Simulation summary

PBE run on tetragonal P2OTe2 in P4/nmm finished: density of states within about 0.2 eV of the Fermi energy = 0.297 states/eV per atom
PBEsol run on CaCuO2 in P4/mmm finished: density of states within about 0.2 eV of the Fermi energy = 0.175 states/eV per atom, ⟨vF⟩ = 6.715 10⁵ m/s, Hill-averaged shear modulus GH = 70.26 GPa, Young's modulus (Voigt–Reuss–Hill average) = 179.5 GPa, C11 = 322.4 GPa, C12 = 166.2 GPa